compound & space group & functional & bulk modulus in HSE06 [GPa] & shear modulus in HSE06 [GPa] & Young's modulus in HSE06 [GPa] & observed \\
\hline
hexagonal La$_{2}$O$_{3}$ & P$\bar{3}$m1 & HSE06 & 123 & 42 & 112 & bulk modulus 113 GPa (A-type hexagonal) \\
Al$_{3}$AsLi$_{2}$O$_{8}$ & R$\bar{3}$m & HSE06 & 161 & 103 & 255 & - \\
AcN$_{7}$P$_{2}$Si$_{2}$ & Pmn2$_{1}$ & HSE06 & 126 & 99 & 234 & - \\
La3CuGeS7 & P63 & HSE06 & 64 & 34 & 87 & - \\